{"compound": "clean Si(001)-2×1", "system": "reaction SnH4(g) → SnH3* + H* (dissociative adsorption) at the two atoms of one dimer (bare Si and bare Si), 2.36 nm² cell", "method": "r2SCAN+rVV10", "remark": "not checked against measurements", "precursor-state adsorption energy before reaction (negative = bound) [eV]": -0.70, "ΔE_rxn from the separated reactants to the product [eV]": -2.60}
{"compound": "bare TiN(100)", "system": "surface Ti atom (bonded to H and 5 N; 0.1 Å above the adsorbate-free surface's top heavy atom) beside reacted HF (split into F (on Ti) and H (on Ti)), coverage 0.86 per nm²", "method": "RPBE ΔSCF on r2SCAN+rVV10 geometries", "remark": "its lab check passed, but had no case like this; its calibration, in a metal, may not carry over; other products may be lower", "binding energy of the Ti 2p3/2 photoemission line (zero at the Fermi level, calibrated using one measured line) [eV]": 454.96}
{"compound": "amorphous In-Ga-O with In:Ga = 2:1", "system": "O atom (bonded to 2 In and 1 Ga at 1.81 to 2.14 Å), non-defective cell, melt-quench realization 2", "method": "r2SCAN meta-GGA", "remark": "such values missed their lab check; a learned potential made the glass", "electric quadrupole coupling constant C_Q of the O-17 nucleus [MHz]": 5.84, "EFG asymmetry parameter η": 0.57}
{"compound": "CF2* → CF* + F* on Ru(0001)", "method": "r2SCAN+rVV10//rev-vdW-DF2", "remark": "the same calculation in rev-vdW-DF2 missed its lab check", "energy barrier for the surface reaction from the adsorbed initial state [eV]": 0.10}
{"compound": "reaction Sc(Me-amd)* → Sc(CH3NC(CH3)NCH2)* + H* on Sc/Si-terminated ScSi(010) (axes c < a < b)", "system": "Me-amd: N,N'-dimethylacetamidinate", "method": "optB88-vdW//rev-vdW-DF2", "remark": "the same calculation in rev-vdW-DF2 missed its lab check; the program warned about an electronic state; the barrier may be too low, as DFT didn't follow the whole path", "energy barrier for the surface reaction from the adsorbed initial state [eV]": 1.01}
{"compound": "the gas-phase dissociative ionization e⁻ + RuO(OH) → Ru(OH)⁺ + O + 2 e⁻", "method": "CCSD(T)//ωB97X-D3(BJ)", "remark": "not checked against measurements; a large triples correction; a ground state's spin is unsure", "thermodynamic threshold energy at 0 K [eV]": 13.14}
{"compound": "zinc-blende InAs", "space_group": "F-43m", "system": "Li on In's site, in the growth that favours it most, with chemical potentials relative to the elements of -1.14 eV for Li and -0.72 eV for In", "method": "r2SCAN+rVV10 with HSE06 band edges", "remark": "not checked against measurements", "defect formation energy at the valence band maximum (q = -2) [eV]": 2.19, "defect formation energy at mid-gap [eV]": 1.76}
{"compound": "H⁺ release from aqueous [InCl2(H2O)4]⁺ to form dissolved [InCl2(OH)(H2O)3]", "method": "ωB97M-V/SMD//B3LYP-D4 with 12 explicit outer waters", "remark": "this method missed its lab check; the method's mean absolute error on like measurements is 1.6 log units", "acid dissociation exponent at 25 °C": 7.5, "ΔG°_rxn(25 °C) [kJ mol⁻¹]": 43.0}